Calculated properties

rhombohedral Ta-Mo compound Ta₅Mo₂ (R3̄m), (0001)-oriented surface, d_slab = 13.0 Å
functional: LDA
work function: 4.0 eV

V2GaC (P63/mmc), (11-20) surface, 5.8 Å film
functional: r²SCAN
work function: 3.9 eV

cubic Sr-Ir compound Sr₂Ir (Fm3̄m), (110)-oriented surface, d_slab = 7.6 Å
functional: HSE06
work function: 2.8 eV

Au3Ag5 (I-4m2), (100) surface, 6.1 Å film
functional: r²SCAN
work function: 4.5 eV

tetragonal W-Pt-Ni compound WPtNi₂ (I4̄m2), (100)-oriented surface, d_slab = 3.6 Å
functional: PBEsol
work function: 5.2 eV

tetragonal Fe-Pt-Pd-Ni compound Fe₅PtPdNi₃ (P4mm), (110)-oriented surface, d_slab = 5.5 Å
functional: PBEsol
work function: 4.9 eV

tetragonal Ni-In compound Ni₃In (I4/mmm), (100)-oriented surface, d_slab = 5.7 Å
functional: r²SCAN
work function: 4.6 eV

ScFeC2 (P4/nmm), (100) surface, 5.0 Å film
functional: r²SCAN
work function: 3.8 eV

Sc2Zr3Zn2 (R3m), (11-20) surface, 4.8 Å film
functional: HSE03
work function: 3.6 eV

tetragonal Mg-La-Y compound Mg₃La₄Y (P4/mmm), (110)-oriented surface, d_slab = 5.4 Å
functional: HSE06
work function: 3.2 eV

BaZnAl3, (100) film, about 13 Å thick
functional: HSE06
work function: 3.6 eV

tetragonal Ti-Mn-Co compound Ti₄MnCo₅ (P4/mmm), (110)-oriented surface, d_slab = 4.2 Å
functional: r²SCAN
remark: doubtful
work function: 4.2 eV